Computed values

| formula | symmetry | system | theory | electron potential energy discontinuity at the fault, positive if higher on the cation-face side [eV] |
|---|---|---|---|---|
| hexagonal C1 Si1 | P6_3mc | (0001) double Shockley stacking fault (5,1), 6H polytype, stacking in Zhdanov notation, counted towards the silicon face | PBEsol on r²SCAN geometries | -0.004 |
| cubic Ga1 P1 | F-43m | twin lamella with a thickness of 3d (d = interplanar spacing) on (111), for the two interfaces together | PBEsol on r²SCAN geometries | -0.013 |